DFT results

Within GGA-PBEsol, rhombohedral Sb (R3̄m, No. 166) (biaxially strained by +2.25% in the (112̄0) plane, cell otherwise fixed) is found to have a mean in-plane stress, positive in tension of 2.103 GPa.

AlGaIn₂O₆ (R3, No. 146) (biaxially strained by +3% in the (112̄0) plane, cell otherwise fixed) was studied in GGA-PBEsol, where its mean in-plane stress, positive in tension equals 11.23 GPa.

Within GGA-PBE, Cu₂BaO₂ (I4₁/amd, No. 141) (biaxial ε∥ = -1.5%, (100) plane) (remark: doubtful) is found to have a mean in-plane stress, positive in tension of -2.132 GPa.

Within GGA-PBE, TaNbN2 (Pmm2) (+2% biaxial strain in the (010) plane, other dimensions held) is found to have a mean in-plane stress, positive in tension of 15.01 GPa.